Computed values

Formula	Symmetry	System	Method	Result
rhombohedral Ag-Zn-Al compound Ag₃Zn₂Al₆	R-3m, no. 166	substitutional Sn on the Zn site, 1 out of 8	r²SCAN+D3(BJ)-ATM	electronic DOS in a window of about ±0.4 eV centered on the Fermi energy 0.311 states/eV per atom
orthorhombic barium phosphide (Ba₂P)	Cmce, no. 64	substitutional Se on the P site, 1 out of 8	SCAN+rVV10	electronic DOS in a window of about ±0.4 eV centered on the Fermi energy 0.596 states/eV per atom
tetragonal Y-Zn-Ga compound YZnGa₂	P4/mmm, no. 123	substitutional La on the Y site, 1 out of 8	HSE06	electronic DOS in a window of about ±0.4 eV centered on the Fermi energy 0.301 states/eV per atom
Fe4Co2SnSi	P-4m2	Ru substituting for Fe (13-fold site), 1 in 16	PBEsol	electronic DOS in a window of about ±0.4 eV centered on the Fermi energy 0.734 states/eV per atom; spin polarisation in the vicinity of the Fermi level -18.94 %; total spin moment ms of the cell 39.72 μ_B; maximum local spin moment 2.800 μ_B